Calculated properties

r2SCAN + a Boltzmann size-effect model gives AuIn2 in Fm-3m, cubic ((001) top surface, current in that plane and perpendicular to [110], single crystal with fully diffuse surfaces) (remark: not checked against measurements; its bulk resistivity comes from a calculation that missed its lab check) an electrical resistivity as a 5 nm thin film at 295 K of 17.4 μΩ cm, an electrical resistivity as a 10 nm thin film at 295 K of 13.0 μΩ cm and an electrical resistivity as a 20 nm thin film at 295 K of 10.4 μΩ cm.
r2SCAN + a Boltzmann size-effect model gives CaCu2Si2 in I4/mmm ((110) top surface, current in that plane and perpendicular to [1-11], single crystal with fully diffuse surfaces) (remark: not checked against measurements; its bulk resistivity comes from a calculation that missed its lab check) an electrical resistivity as a 5 nm thin film at 295 K of 19.9 μΩ cm, an electrical resistivity as a 10 nm thin film at 295 K of 14.5 μΩ cm and an electrical resistivity as a 20 nm thin film at 295 K of 11.6 μΩ cm.
r2SCAN + a Boltzmann size-effect model gives D023 Al3Zr in I4/mmm (averaged over orientations, single crystal with fully diffuse surfaces, D023 structure) (remark: not checked against measurements; its bulk resistivity comes from a calculation that missed its lab check) an electrical resistivity as a 5 nm thin film at 295 K of 30.3 μΩ cm, an electrical resistivity as a 10 nm thin film at 295 K of 21.2 μΩ cm, an electrical resistivity as a 20 nm thin film at 295 K of 16.1 μΩ cm and an electrical resistivity as a 50 nm thin film at 295 K of 12.9 μΩ cm.
r2SCAN + spin-orbit coupling + a Boltzmann size-effect model predicts that Heusler Ru2NbAl (averaged over orientations, single crystal with fully diffuse surfaces) (remark: not checked against measurements; its bulk resistivity comes from a calculation that missed its lab check; it has a gap in HSE06, so may be no metal) has an electrical resistivity as a 5 nm thin film at 295 K of 239 μΩ cm, an electrical resistivity as a 10 nm thin film at 295 K of 154 μΩ cm, an electrical resistivity as a 20 nm thin film at 295 K of 105 μΩ cm and an electrical resistivity as a 50 nm thin film at 295 K of 72.2 μΩ cm.
r2SCAN + a Boltzmann size-effect model predicts that CrB-type NbB in Cmcm (averaged over orientations, single crystal with fully diffuse surfaces) (remark: not checked against measurements; its bulk resistivity comes from a calculation that missed its lab check) has an electrical resistivity as a 5 nm thin film at 295 K of 23.5 μΩ cm, an electrical resistivity as a 10 nm thin film at 295 K of 17.0 μΩ cm, an electrical resistivity as a 20 nm thin film at 295 K of 13.4 μΩ cm and an electrical resistivity as a 50 nm thin film at 295 K of 11.1 μΩ cm.
r2SCAN + a Boltzmann size-effect model gives Nb3Be2 in P4/mbm ((110) top surface, current along [001], single crystal with fully diffuse surfaces) (remark: not checked against measurements; its bulk resistivity comes from a calculation that missed its lab check) an electrical resistivity as a 5 nm thin film at 295 K of 34.0 μΩ cm, an electrical resistivity as a 10 nm thin film at 295 K of 31.5 μΩ cm and an electrical resistivity as a 20 nm thin film at 295 K of 30.3 μΩ cm.
r2SCAN + a Boltzmann size-effect model predicts that Al8Mo3 in C2/m, monoclinic ((010) top surface, current along [100], single crystal with fully diffuse surfaces) (remark: not checked against measurements; its bulk resistivity comes from a calculation that missed its lab check; it has a gap in HSE06, so may be no metal) has an electrical resistivity as a 5 nm thin film at 295 K of 490 μΩ cm, an electrical resistivity as a 10 nm thin film at 295 K of 358 μΩ cm and an electrical resistivity as a 20 nm thin film at 295 K of 278 μΩ cm.
PBEsol + a Boltzmann size-effect model predicts that Pt2Mo-type VNi2 in Immm (averaged over orientations, single crystal with fully diffuse surfaces) (remark: not checked against measurements; its bulk resistivity comes from a calculation that missed its lab check) has an electrical resistivity as a 5 nm thin film at 295 K of 31.4 μΩ cm, an electrical resistivity as a 10 nm thin film at 295 K of 25.7 μΩ cm, an electrical resistivity as a 20 nm thin film at 295 K of 22.8 μΩ cm and an electrical resistivity as a 50 nm thin film at 295 K of 21.1 μΩ cm.